DFT results

With HSE06-D3(BJ)//r²SCAN+rVV10, we obtain for an inhibitor layer of (dimethylamino)trimethylsilane (bound by SiMe3(NMe2) → SiC3H9* + C2H6N*, opening a bond of the surface) on dried amorphous SiO2 with 1.4 × 10¹⁴ free OH/cm² and strained, exposed surface Si (surface cell area 1.45 nm²) (remark: r2SCAN+rVV10 missed its lab check on layers' densities and losses; one more molecule would fit; one patch of a glass that a learned potential made; the slab has a lower form) a reaction energy per added molecule (from 0 to 0.7 per nm²) of -3.79 eV and a reaction energy per added molecule (from 0.7 to 1.4 per nm²) of -1.76 eV.
Calculations on an inhibitor layer of butanethiol (bound by BuSH → C4H9S* + ½ H2) on Mo(110) surface covered by half a monolayer of oxygen on triply coordinated sites in a (2×1) pattern (surface cell area 1.82 nm²) with r²SCAN+rVV10 (remark: this method missed its lab check on layers' densities and losses) yield a reaction energy per added molecule (from 0 to 0.6 per nm²) of -2.23 eV, a reaction energy per added molecule (from 0.6 to 1.1 per nm²) of -2.18 eV, a reaction energy per added molecule (from 1.1 to 1.7 per nm²) of -2.11 eV, a reaction energy per added molecule (from 1.7 to 2.2 per nm²) of -2.07 eV, a reaction energy per added molecule (from 2.2 to 2.8 per nm²) of -2.10 eV and a reaction energy per added molecule (from 2.8 to 3.3 per nm²) of -1.85 eV.